CdNaRbCl$_{4}$ (space group P2$_{1}$/m) | r2SCAN+rVV10 | volume per atom 28.7 Å3/atom
Pd$_{2}$HgRb$_{3}$F$_{9}$ (space group P-3m1) | DFT-r2SCAN | volume per atom 16.8 Å3/atom
CsBe2GaCl6 (space group C2/c) | r2SCAN+rVV10 | volume per atom 29.9 Å3/atom
PdLi$_{8}$O$_{6}$ (space group R-3) | DFT-r2SCAN | volume per atom 8.3 Å3/atom
AlCaIO$_{6}$ (space group P-31c) | DFT-r2SCAN | volume per atom 12.2 Å3/atom
RhNi$_{2}$Ca$_{2}$Ge$_{2}$ (space group Pmma) | DFT-r2SCAN | volume per atom 18.4 Å3/atom
AgMnInCl₆ (space group P4₂nm) | r2SCAN+U | volume per atom 24.4 Å3/atom
Y2Pd9Sb (space group P4/mmm) | DFT-r2SCAN | volume per atom 16.8 Å3/atom
CsCeBr4 (space group Cmcm) | r2SCAN+U | volume per atom 44.7 Å3/atom
Ti$_{6}$C$_{2}$ON$_{3}$ (space group C2/m) | DFT-r2SCAN | volume per atom 9.8 Å3/atom
PuCs$_{4}$F$_{7}$ (space group C2/m) | r2SCAN+U | volume per atom 26.8 Å3/atom
SnAg$_{2}$BaTeS$_{3}$ (space group P1) | r2SCAN+rVV10 | volume per atom 26.8 Å3/atom